Simulation summary

| Compound | Space group | Method | Remark | Result |
|---|---|---|---|---|
| VMoNiIr | Pmmm | DFT (r2SCAN) | - | EFG V_zz (Ir) -6.61 ×10²¹ V/m²; asymmetry parameter of the electric field gradient at Ir 1; Ir quadrupolar coupling constant C_Q (absolute value) 130 MHz; highest pure quadrupole resonance frequency of iridium 75.3 MHz |
| Zr₂NiAs₂ | P6₃/mmc | HSE06 + SOC | - | intrinsic Seebeck coefficient at 300 K with DOS scattering 4 uV/K; intrinsic Seebeck coefficient at 600 K with DOS scattering 6 uV/K; intrinsic Seebeck coefficient at 900 K with DOS scattering 5 uV/K |
| monolayer Bi2Te3 on NiTe2 | - | r2SCAN+rVV10 with HSE06 band edges | this method failed a lab check: a barrier's change between two contacts, against spectra | electron Schottky barrier -0.579 eV; hole Schottky barrier 1.017 eV |
| La6Ir2Se3S | C2/m | r2SCAN+rVV10 | - | EFG V_zz (Ir) -11.4 ×10²¹ V/m²; asymmetry parameter of the electric field gradient at Ir 0.56; Ir quadrupolar coupling constant C_Q (absolute value) 224 MHz; highest pure quadrupole resonance frequency of iridium 118 MHz |
| MgAuGa₅ | P4/mmm | DFT (r2SCAN) | - | Au quadrupolar coupling constant C_Q (absolute value) 86.3 MHz; highest pure quadrupole resonance frequency of gold 43.2 MHz |
| CoTi2S4 | C2/m | r2SCAN + SOC | - | m_orb(Co) for M ∥ [1 0.06 0.97] 0.076 μB; m_orb(Co) for M ∥ [0 0.84 1] 0.067 μB |
| KZnAuTe₂ | Cmme | r2SCAN+rVV10 | - | EFG V_zz (Au) -41.2 ×10²¹ V/m²; asymmetry parameter of the electric field gradient at Au 0.64; Au quadrupolar coupling constant C_Q (absolute value) 545 MHz; highest pure quadrupole resonance frequency of gold 291 MHz |
| Rb5UO6 | C2/m | DFT (r2SCAN) | - | CBM effective mass 27.00 mₑ |